First-principles data

With r2SCAN+SOC, we obtain for monoclinic ordered TaAs₀.₂₅P₀.₇₅ (space group Cm, #8) a formation energy per atom of -0.92 eV/atom. With GGA-PBEsol, we obtain for GaB4As5 (space group Cm) a formation energy per atom of 0.01 eV/atom.